According to DFT (PBEsol), the YbFe4Ge2(100) surface (#136) (3.5 Å slab) (remark: doubtful: the average over energy may be far from the value at the Fermi level itself, and can even change the other way) has an electronic density of states near the Fermi level (within about 0.2 eV) of 1.299 states/eV per atom. At the DFT (r2SCAN) level, VRh (P4/mmm) shows an electronic density of states near the Fermi level (within about 0.2 eV) of 1.028 states/eV per atom and a Fermi velocity averaged over the Fermi surface of 4.612 10⁵ m/s. According to r2SCAN+rVV10, the Sc5Si3(101) surface (#140) (4.8 Å slab) has an electronic density of states near the Fermi level (within about 0.2 eV) of 1.133 states/eV per atom. According to HISS, the SrCuPtGe2(100) surface (#119) (8.6 Å slab) has an electronic density of states near the Fermi level (within about 0.2 eV) of 0.341 states/eV per atom. At the OFR2 level, the Au2Ag3In2(100) surface (#12) (9.6 Å slab) shows an electronic density of states near the Fermi level (within about 0.2 eV) of 0.328 states/eV per atom. At the DFT (PBEsol) level, a (001) film of Y4Ga2N (thickness t ≈ 15 Å (ordered-cell indices), Dy substitution at the outermost Y sites) shows an electronic density of states near the Fermi level (within about 0.2 eV) of 1.663 states/eV per atom, a spin polarization around the Fermi energy of -72.22 % and a largest single-site spin moment (m_max) of 4.527 μB. At the hybrid DFT (HSE06) level, the MgLaYAg(110) surface (#99) (5.3 Å slab) shows an electronic density of states near the Fermi level (within about 0.2 eV) of 0.520 states/eV per atom. According to DFT (PBEsol), the Hf2TaIr(110) surface (#123) (6.9 Å slab) (remark: doubtful) has an electronic density of states near the Fermi level (within about 0.2 eV) of 1.299 states/eV per atom. At the AM05 level, Hf3Mn2Pd (#123) shows an electronic density of states near the Fermi level (within about 0.2 eV) of 0.584 states/eV per atom. At the hybrid DFT (HSE06) level, the Mn2Pt6Ni(001) surface (#69) (11.6 Å slab) (remark: not the ground state) shows an electronic density of states near the Fermi level (within about 0.2 eV) of 0.334 states/eV per atom, a spin polarization around the Fermi energy of -5.20 % and a largest single-site spin moment (m_max) of 4.396 μB. According to hybrid DFT (HSE06), a (001) film of Ag2In (~12 Å thick ({0001} of the parent hexagonal lattice), outermost In replaced by Ga) has an electronic density of states near the Fermi level (within about 0.2 eV) of 0.219 states/eV per atom. At the mBEEF level, the (11-20) surface of Y2SnN (R-3m) (5.2 Å film) shows an electronic density of states near the Fermi level (within about 0.2 eV) of 0.791 states/eV per atom. According to DFT (r2SCAN), the La3NiCu3(100) surface (#12) (10.0 Å slab) has an electronic density of states near the Fermi level (within about 0.2 eV) of 0.906 states/eV per atom. At the rMS-RPBEl level, Ni2AgSn (#40) shows an electronic density of states near the Fermi level (within about 0.2 eV) of 0.645 states/eV per atom. According to DFT (r2SCAN), the Pt5Cu2Ga(100) surface (#55) (13.4 Å slab) has an electronic density of states near the Fermi level (within about 0.2 eV) of 0.613 states/eV per atom. At the DFT (PBEsol) level, the CaPdAgZn(11-20) surface (#160) (8.8 Å slab) shows an electronic density of states near the Fermi level (within about 0.2 eV) of 0.449 states/eV per atom.